Calculated properties

## tantalum nickel silicide (TaNi₂Si₂) (I4/mmm), on the lattice of HfNi2Si2
r²SCAN+rVV10 results
density of states within about 0.2 eV of the Fermi level: 0.436 states/eV per atom

## NiAs-type baria
DFT (r2SCAN) results
lattice constant a: 3.785 Å
lattice constant c: 6.615 Å
density: 6.203 g/cm³
mean distance to the nearest neighbour: 2.741 Å
experimental value: BaO (rock salt, Fm-3m): density = 5.992 g/cm³ (298 K, X-ray density)

## Ag3SbO4 (P-43n)
TM results
volume: 15.1 Å³ per atom

## intermetallic NiAg₃ (C2/m)
hybrid DFT (HSE06) results
calculated band gap: 0.00 eV